DFT (PBEsol) predicts that the Mg-decorated Σ9 (221)[1-10] symmetric tilt grain boundary in fcc Cu (areal solute density 1.3 atoms/nm²) (remark: the same calculation in r2SCAN missed its lab check) has a minimum segregation energy over all sites, relative to the most stable bulk Cu site (negative if bound) of -0.36 eV.